DFT results

a-SiO$_{2}$ (4.1 OH/nm²), reaction O-H* + GaCl3 → O-GaCl2* + HCl at a full inhibitor layer of (dimethylamino)trimethylsilane (bound by SiMe3(NMe2) + H* → SiC3H9* + C2H7N; 2.8 per nm²), in-plane cell area 1.45 nm², pressure of the gas 10 Pa
functional: transition-state theory on HSE06-D3(BJ)//r²SCAN+rVV10
remark: not checked against measurements; includes a rearrangement of the surface; one patch of a glass that a learned potential made; the slab has a lower form; with estimated vibrations
E$_{a}$(from adsorbed state, 250 °C) in the Arrhenius rate law: 1.03 eV
log10 k$_{fwd}$ (k$_{fwd}$ in s⁻¹, adsorbed reactant) at 250 °C: 3.2
log10(k$_{rev}$/s⁻¹) at 250 °C: 11.1
log10 of the reaction probability per surface collision at 250 °C: -7.3

a-HfO$_{2}$ (6.7 OH/nm²), reaction O-H* + InMe3 → O-InMe2* + CH4 (InMe3 = trimethylindium) at a full inhibitor layer of butanethiol (bound by BuSH + OH* → C4H9S* + H2O; 3.3 per nm²), less one molecule per cell,, in-plane cell area 1.19 nm², pressure of the gas 10 Pa
functional: transition-state theory on ωB97M-V//r²SCAN+rVV10
remark: not checked against measurements; one patch of a glass that a learned potential made; with estimated vibrations
E$_{a}$(from adsorbed state, 250 °C) in the Arrhenius rate law: 0.97 eV
log10 k$_{fwd}$ (k$_{fwd}$ in s⁻¹, adsorbed reactant) at 250 °C: 3.8
log10(k$_{rev}$/s⁻¹) at 250 °C: -4.6
Arrhenius activation energy for product desorption into the gas phase at 250 °C: 0.08 eV
lg(k$_{des}$/s⁻¹) for gaseous product desorption, T = 250 °C: 12.1
log10 of the reaction probability per surface collision at 250 °C: -4.4

clean TiN (100) facet, reaction Ru(tmm)(CO)3 → Ru(tmm)(CO)2* + CO* (Ru(tmm)(CO)3 = tricarbonyl(trimethylenemethane)ruthenium) at a full inhibitor layer of 1-hexyne (bound by BuCCH → C6H9* + ½ H2; 5.6 per nm²), less one molecule per cell,, in-plane cell area 1.78 nm², pressure of the gas 10 Pa
functional: transition-state theory on r²SCAN+rVV10
remark: not checked against measurements; from a constrained structure, not a true saddle; the top may be a constrained point on the way into the layer; with estimated vibrations
E$_{a}$(from adsorbed state, 250 °C) in the Arrhenius rate law: 0.57 eV
log10 of the forward prefactor in s⁻¹ at 250 °C, with the adsorbed state as the initial state: 12.1
log10 k$_{fwd}$ (k$_{fwd}$ in s⁻¹, adsorbed reactant) at 250 °C: 6.6
log10(k$_{rev}$/s⁻¹) at 250 °C: 9.5
log10 of the one-way (forward) rate per site in s⁻¹ at 250 °C, with no reverse reaction: -2.6

clean tungsten (110) surface, reaction AlEt3 → C6H14Al* + H* (by C-H scission; AlEt3 = triethylaluminium) at a full inhibitor layer of butanethiol (bound by BuSH → C4H9S* + ½ H2; 6.1 per nm²), in-plane cell area 1.48 nm², pressure of the gas 10 Pa
functional: transition-state theory on rev-vdW-DF2//r²SCAN+rVV10
remark: not checked against measurements; from a constrained structure, not a true saddle; with estimated vibrations
E$_{a}$(from adsorbed state, 250 °C) in the Arrhenius rate law: 3.78 eV
log10 k$_{fwd}$ (k$_{fwd}$ in s⁻¹, adsorbed reactant) at 250 °C: -26.3
log10 of the reaction probability per surface collision at 250 °C: -40.4